Compound  Space group  Case  Method  Average displacement of first-nearest-neighbor atoms away from the defect site [Å]  Largest displacement of a host atom [Å]
Sr2RuCoSi2  P-4m2  neutral point defect Si_Co, 24-atom cell  DFT-r2SCAN  0.185  0.208
Ga4TeSe3  Pmn2_1  neutral point defect V_Ga (site 3 of 4), 32-atom cell  rVV10  -0.271  1.230
Pd7Ni  Fm-3m  neutral point defect V_Pd (next to 2 Ni and 10 Pd), 32-atom cell  DFT-r2SCAN  -0.045  0.058
Cd8Se5Te3  P3m1  neutral point defect V_Se (site 5 of 5), 48-atom cell  DFT-r2SCAN  -0.428  1.020
TaPt2  Immm  neutral point defect V_Ta, 27-atom cell  DFT-r2SCAN  -0.039  0.212
MgPb4Se5  C2/m  neutral Se-on-Pb antisite (site 1 of 2), 30-atom cell  DFT-HSE06  -0.012  0.412
CaPdCd  Pnma  neutral point defect Pd_Cd, 24-atom cell  DFT-r2SCAN  -0.047  0.101
SrRuZnP  P4/nmm  neutral point defect V_Ru, 32-atom cell  DFT-r2SCAN  -0.004  0.078
Ta2W3S9Se  R3m  neutral point defect V_S (site 5 of 9), 45-atom cell  r2SCAN+rVV10  0.180  0.492
Sc4PdGa3  Pmm2  neutral Ga vacancy (site 3 of 3), 32-atom cell  DFT-r2SCAN  -0.040  0.120
In2SnBr2I2  P-1  neutral Sn-on-In antisite, 35-atom cell  DFT-PBEsol  -0.124  0.247
Fe4TiSi3  P4/mmm  neutral Si-on-Ti antisite, 32-atom cell  DFT-r2SCAN  -0.050  0.050